{"compound": "BaSe3", "space_group": "Aea2", "method": "r2SCAN+rVV10", "energy of formation [eV/atom]": -1.2}
{"compound": "scheelite yttrium lithium fluoride", "method": "DFT (r2SCAN)", "energy of formation [eV/atom]": -4.1}
{"compound": "MoCl3", "space_group": "P63/mcm", "lab value": "MoCl3 (phase not stated): formation enthalpy = -92.5 kcal/mol (298 K)", "method": "r2SCAN+U+rVV10", "energy of formation [eV/atom]": -1.3}
{"compound": "Sc₃NiC₄", "space_group": "No. 71", "method": "DFT (r2SCAN)", "energy of formation [eV/atom]": -0.5}
{"compound": "langbeinite-type Cs₂Mg₂W₃O₁₂", "method": "DFT (r2SCAN)", "energy of formation [eV/atom]": -2.6}
{"compound": "ordered Sn₀.₇₅Ge₀.₂₅O₂", "space_group": "No. 71", "method": "r2SCAN+rVV10", "energy of formation [eV/atom]": -1.9}
{"compound": "La₃ZnO", "space_group": "No. 63", "method": "r2SCAN+rVV10", "energy of formation [eV/atom]": -1.4}
{"compound": "ScPtAl", "space_group": "P-62m", "method": "DFT (PBEsol)", "energy of formation [eV/atom]": -1.1}
{"compound": "Sc₂GeSe", "space_group": "No. 63", "method": "DFT (r2SCAN)", "energy of formation [eV/atom]": -1.4}
{"compound": "ErSiO", "space_group": "No. 166", "method": "r2SCAN+rVV10", "energy of formation [eV/atom]": -2.5}
{"compound": "Sc4Ni2InSi4", "space_group": "C2/m", "method": "DFT (r2SCAN)", "energy of formation [eV/atom]": -0.8}
{"compound": "erbium tantalate", "space_group": "No. 15", "method": "DFT (r2SCAN)", "energy of formation [eV/atom]": -3.6}